{"formula": "CoNiB", "sg": "Fmmm", "xc": "r2SCAN", "net spin moment [Bohr magnetons per atom]": 0.0}
{"formula": "SrRuTaO6", "sg": "P312", "xc": "r2SCAN", "net spin moment [Bohr magnetons per atom]": 0.0}
{"formula": "KVOF3", "sg": "Pnma", "xc": "r2SCAN+U", "net spin moment [Bohr magnetons per atom]": 0.0}
{"formula": "CrNiRh", "sg": "Imm2", "xc": "r2SCAN", "net spin moment [Bohr magnetons per atom]": 0.0}